PbSn2HgSe4 (space group Imma) (Imma order with 46% unlike pairs) was studied in DFT-HSE06 (remark: doubtful), where its density of states within about 0.4 eV of the Fermi level equals 0.167 states/eV per atom.

TiNbRh$_6$In$_4$ (space group Fmmm) was studied in DFT-PBEsol (remark: doubtful: it relaxed to a cell whose proportions differ from the given one's by over 8%), where its volume equals 15.9 Å³ per atom.